First-principles data

1. Ni2Ge [P6_3/mmc], geometry optimized at the r²SCAN level: HSE06 + Boltzmann transport with a constant mean free path (remark: the same calculation in r2SCAN missed its lab check; the lattice has imaginary phonons at 295 K in one or more functionals) apparent carrier density from the size of the mean Hall coefficient at 295 K 7.46 ×10²² cm⁻³, Hall mobility at 295 K per nm of mean free path 0.993 cm²/(V s)
2. Y4RuCd [F-43m], geometry optimized at the r²SCAN level: r²SCAN + Boltzmann transport with a constant mean free path (remark: this method missed its lab check; the bands' parts of the mean Hall coefficient nearly cancel, so unequal scattering could change even its sign) apparent carrier density from the size of the mean Hall coefficient at 295 K 4.28 ×10²² cm⁻³, Hall mobility at 295 K per nm of mean free path 0.229 cm²/(V s)
3. CaPdCd [Pnma], r2SCAN cell and atomic positions, with c > a > b: LAK + Boltzmann transport with a constant mean free path (remark: the same calculation in r2SCAN missed its lab check) apparent carrier density from the size of the mean Hall coefficient at 295 K 3.72 ×10²² cm⁻³, Hall mobility at 295 K per nm of mean free path 1.09 cm²/(V s)
4. Pt3Ge2 [Cmcm], at the r2SCAN equilibrium geometry, lattice constants ordered a < c < b: HSE06 + Boltzmann transport with a constant mean free path (remark: the same calculation in r2SCAN missed its lab check) apparent carrier density from the size of the mean Hall coefficient at 295 K 8.94 ×10²² cm⁻³, Hall mobility at 295 K per nm of mean free path 0.539 cm²/(V s)